First-principles data

## amorphous InGaZnO4 (cooled at 3 K/ps), Zn atom (neighbours O at 1.91, 1.96 and 2.00 Å; H at 1.64 Å; nearest metal Zn at 2.56 Å; 1.64 Å from the defect) at interstitial H (charge -1; as H on metal; nearest metals Zn at 1.6 Å, Zn at 1.8 Å, Ga at 2.8 Å, Ga at 3.0 Å and In at 3.1 Å)
HSE06 ΔSCF on r2SCAN geometries results
remark: not checked against measurements; a learned potential made the glass; usually not the lowest form at this charge; without the cell's charged background, about 0.2 eV higher per unit of positive charge
Zn 2p core-level binding energy shift relative to the Zn average in the defect-free film: 0.09 eV

## α-quartz O$_2$Si (space group P3$_2$21), As dopant on an O site (AsO)
HSE06 results
nearest-neighbour As–O distance, charge state +4: 1.91 Å
off-center displacement of As (charge state +4): 1.36 Å
nearest-neighbour As–O distance, charge state +3: 1.96 Å
off-center displacement of As (charge state +3): 1.40 Å
nearest-neighbour As–O distance, charge state +2: 2.05 Å
off-center displacement of As (charge state +2): 1.08 Å

## O$_4$SiZr (space group I4$_1$/amd), Mg in an interstitial position ($\mathrm{Mg_{i}}$), in the lowest-lying minimum on its diffusion path
r2SCAN results
remark: not checked against measurements
Ω$_{rel}$ for q = +2 with E$_F$ at the valence-band maximum: 8.7 Å³
relaxation volume at charge +2, Fermi level at the bottom of the conduction band: 17.5 Å³

## amorphous InZnO_x (In/Zn = 1/5), Zn atom (neighbours O at 1.89, 2.00, 2.01 and 2.02 Å; nearest metal Zn at 2.82 Å; 2.85 Å from the defect) at interstitial H (charge 0; as H on metal; nearest metals Zn at 1.7 Å, Zn at 1.7 Å, Zn at 2.5 Å, Zn at 2.9 Å and Zn at 3.0 Å)
r2SCAN results
remark: a learned potential made the glass; the structure isn't a minimum in HSE06; the isotropic part lacks core polarization; this form is never the stable one in HSE06
Fermi contact term a$_{iso}$ for ⁶⁷Zn: -7.3 MHz
⁶⁷Zn HFC tensor principal value of least magnitude: -6.8 MHz
principal ⁶⁷Zn hyperfine coupling constant of intermediate magnitude: -7.2 MHz
largest-magnitude principal value of the ⁶⁷Zn hyperfine tensor: -8.0 MHz

## an adlayer of CH3C on Mo(111), 1.2 nm² cell
RPBE//rev-vdW-DF2 results
remark: at best metastable in rev-vdW-DF2
E$_f$ per adsorbate at 10.0 nm⁻² (average, referenced to CH$_4$(g) and H$_2$(g)): 2.61 eV
E$_f$ per adsorbate at 10.8 nm⁻² (average, referenced to CH$_4$(g) and H$_2$(g)): 2.79 eV

## W (space group Im$\bar{3}$m), freestanding 0.22 nm (110) film, thickness 1 ML, temperature 300 K, current direction [1$\bar{1}$$\bar{1}$]
RPBE on rescaled r2SCAN geometries results
remark: not checked against measurements
width-normalized ballistic conductance: 9.18 G₀/nm
ballistic conductance per unit area: 3.15 ×10¹⁵ S/m²
specific ballistic conductance (G/A) divided by its bulk value: 3.65
σ/σ$_{bulk}$ in the constant relaxation time approximation with τ = τ$_{bulk}$: 3.00

## bare Ru(0001), reaction Ru(EtCp)2 → C14H17Ru* + H* (by C-H scission; Ru(EtCp)2 = bis(ethylcyclopentadienyl)ruthenium) at a full inhibitor layer of methanesulfonic acid (bound by MeSO3H → CH3SO3* + ½ H2; 5.7 per nm²), less one molecule per cell,, 1.57 nm² cell, gas at 10 Pa
transition-state theory on optB88-vdW//r2SCAN+rVV10 results
remark: not checked against measurements; assumes that the H is carried off; with estimated vibrations
log10 of net reaction events per site per second at 150 °C, disregarding competing reactions: -7.5
log10 of net reaction events per site per second at 250 °C, disregarding competing reactions: -6.3
log10 of net reaction events per site per second at 350 °C, disregarding competing reactions: -5.5

## Si dangling bond with two Si and one O back bonds near the Si(001)/HfO$_2$ interface, 0.4 Å into the Si from interface 1, the upper (001) face of Si against HfO2, total charge 0, reaction: Si• + H2O → Si-OH + H
r2SCAN results
remark: one path at one site in one model; the released atom ends up bonded, not free; not checked against measurements
initial-state energy on the reaction path, measured from the bare neutral dangling bond and isolated H$_2$O: -0.38 eV
E$_{TS}$ relative to neutral DB + H$_2$O(g): 0.93 eV
energy of the reaction-path end point relative to the neutral dangling bond and H$_2$O at infinite separation: -0.72 eV